Simulation summary

Compound  Symmetry  Method  Volume per atom [A^3/atom]
In2GaN3  Pna21, #33  r²SCAN  14